We ran PBEsol on neutral antisite Co on the Ge sublattice (CoGe) in Co₆BGe₂ (P6̄2m, #189) (relative to the pure elements, supercell of 27 atoms) and found that its formation energy is 0.8 eV.
When a neutral vacant Au site (VAu) in BaMg₂Au₂ (I4/mmm, #139) (relative to the pure elements, supercell of 25 atoms) is calculated with r²SCAN, the formation energy is 1.8 eV.